Computed values

Compound  Space group  System  experimental value  Method  Smallest direct quasiparticle gap from G0W0 on top of r2SCAN [eV]  r2SCAN-based G0W0 direct–fundamental gap difference [eV]
Te3 Th1  P21/m  start: r²SCAN  -  G₀W₀@r2SCAN  1.39  0.12
arsenopyrite-type RuSbTe  -  start: r²SCAN  band gap 0.5 eV (thermal gap, from data above 500 K, resistivity vs temperature)  G₀W₀@r2SCAN  1.29  0.14
defect chalcopyrite CdIn2Se4  I-4  -  smallest direct gap 1.49 eV (β, absorption edge)  G₀W₀@r2SCAN  2.12  0.00
Cs2 Li1 P1  P63/mmc  -  -  G₀W₀@r2SCAN  1.05  0.00